First-principles data

According to PBEsol, the (110) CuNiCo surface (I4mm, #107) (8.7 Å thick) has a specific surface energy of 2.48 J m-2.
At the rev-vdW-DF2 level, Nb substituting for Ta (next to 7 Ge and 3 Si) in Ta3Ge5Si (C2) (1 in 9) shows an average DOS within approximately ±0.4 eV of the Fermi level of 0.317 states/eV per atom.
According to rVV10, Sn2GeSb6S3Te9 (Cm, #8) has a ΔH_mix relative to GeSb2STe3 (R3m) and SnSb2STe3 (R3m) of -0.010 meV atom⁻¹.
At the PBEsol level, a neutral H interstitial in K2TaNbO6 (P4/mmm) (30-atom cell) shows a max. displacement of host atoms of 0.182 Å.
At the LDA level, TiPI (P3m1, #156) shows a volume per atom of 22.2 Å³/atom.
According to PBE+D3(BJ), Hf3WS5Se3 (Pm, #6) has a Hf–neighbour distance averaged over the 6 closest atoms of 2.590 Å.
At the PBEsol level, L21 SnFeRu2 shows a formation energy of 0.02 eV per atom.
According to MACE-MPA-0 (machine-learned potential), the (010) surface of Ti2N2O (Cc) (10.2 Å film) has a specific surface energy of 1.30 J m-2.
According to PBE, Si3CGe2 (P3m1, #156) has an average DOS within approximately ±0.4 eV of the Fermi level of 0.144 states/eV per atom.
According to PBE, sulfur on the nitrogen site (SN) (next to 4 Al) in Al2Ga3InN6 (P3m1, #156) (1 of 18 replaced) (remark: doubtful) has a calculated largest E_g near the Fermi energy of 0.564 eV.
At the PBEsol level, the (100) Cu2LaGe2 surface (I4/mmm, #139) (8.5 Å thick) shows a WF of 3.99 eV.
According to PBE+D3(BJ), a neutral S vacancy (site 4 of 7) in NbW3S7Se (P3m1) (36-atom cell) has an average nearest-neighbor outward relaxation at the defect site of 0.108 Å and a max. displacement of host atoms of 0.186 Å.